compound, space group, system, lab value, method, remark, result
ScGe2SbSeS4, #8, -, -, DFT-LDA, -, V/N 21.5 A^3/atom
MnFeSn2, Fm-3m, -, -, PBEsol+DMFT, -, largest local d moment surviving at long times in the paramagnet 3.376 Bohr magnetons; largest instantaneous d-shell magnetic moment 3.535 Bohr magnetons
Cd4ZnSe2Te3, R3m, -, -, AM05+U, -, V/N 30.9 A^3/atom
Cs2VF4, I4/mmm, -, -, HSE12, -, theoretical bandgap 4.20 eV
gallium germanium telluride (GaGeTe), #12, -, "GaGeTe (rhombohedral, R-3m): density = 5.3 g/cm³ (directly measured, below X-ray density)", r2SCAN+rVV10, -, lattice parameter a 7.016 Å; b 4.051 Å; c 11.91 Å; theoretical density 5.400 g/cm³; mean NN distance 2.502 Å; angle between the a and c axes of the conventional cell 101.3 °
potassium lithium beryllium telluride KLiBeTe2, #156, -, -, LAK, -, harmonic average of the effective mass of holes over crystal directions 0.528 mₑ
lanthanum molybdenum oxide La6MoO12, #148, -0.75% biaxial strain in the (10-10) plane, -, r2SCAN meta-GGA, -, total (electronic + ionic) dielectric constant 30.2
Heusler Co2MnGa, Fm-3m, +2% biaxial strain in the (111) plane, "unstrained Co2MnGa (L21, Fm-3m): ordered moment = 3 μB (for Mn)", N12, -, N(E) within ~0.2 eV of EF 0.562 states/eV per atom; mean Fermi velocity ⟨vF⟩ 1.812 10⁵ m/s; spin polarization P close to the Fermi level 72.45 %; highest spin magnetic moment among all atomic sites 2.654 Bohr magnetons; strain energy per atom 11.52 meV/atom; direction-averaged in-plane stress σip (positive for tension) 8.167 GPa
gold(I) cyanide (AuCN), #183, -, -, r2SCAN+D3(BJ), -, minimum optical phonon frequency ω_min at the Γ point (imaginary modes negative) 229.9 cm^-1
15R-zinc sulfide, -, "+1.6% biaxial strain in the (0001) plane, other dimensions held", -, DFT (PBEsol), -, strain energy per atom 5.535 meV/atom; direction-averaged in-plane stress σip (positive for tension) 2.786 GPa
TiPS, #129, -, -, DFT-LDA, -, theoretical bandgap 0.00 eV
ordered BaZnGe0.5Sn0.5, #187, -, -, MACE-MPA-0 (machine-learned potential), -, B0 39 GPa
intermetallic Pd2Au2Zn, #139, -, -, r2SCAN meta-GGA, -, formation energy -0.33 eV per atom
ordered In0.2Al0.8Sb0.2As0.8, #44, +1% biaxial strain in the (001) plane, -, DFT (PBEsol), -, minimum optical phonon frequency ω_min at the Γ point (imaginary modes negative) 50.67 cm^-1
Na3ClF2, #164, -, -, SOGGA11, -, Debye temperature from elastic constants 340.3 K
Sc2AsO, #166, -, -, HSE06 hybrid DFT, -, N(E) within ~0.2 eV of EF 0.343 states/eV per atom; mean Fermi velocity ⟨vF⟩ 5.462 10⁵ m/s
gold tin antimonide AuSnSb, #216, -, -, PET-OMat-S (machine-learned potential), -, formation energy -0.08 eV per atom
CdSnS2, C2/m, -, -, r2SCAN+SOC, doubtful: the gap is so narrow that the bands may be crossed or inverted, theoretical bandgap 0.08 eV
beryllium cadmium sulfide BeCd3S4, #215, -, -, PBEsol+D3(BJ), -, total (electronic + ionic) dielectric constant 9.2
L12-ordered CoPd3, -, -, "CoPd3 (phase not stated): saturation moment per atom = 0.85 μB (extrapolated to 0 K and infinite field, magnetic induction)", r2SCAN meta-GGA, -, net spin moment 0.80 μ_B/atom
Y2SSeH2, P-3m1, -, -, DFT (PBEsol), -, total (electronic + ionic) dielectric constant 15.0
strontium titanium niobium oxide SrTiNb2O8, #12, -, -, HSE06 hybrid DFT, -, average Ti-site bond length (6 nearest neighbors) 1.951 Å
chalcopyrite CdSnSb2, -, -, -, DFT (PBEsol), -, minimum optical phonon frequency ω_min at the Γ point (imaginary modes negative) 31.20 cm^-1
intermetallic W3Pt6CoCu2, #65, -, -, DFT (PBEsol), -, net spin moment 0.20 μ_B/atom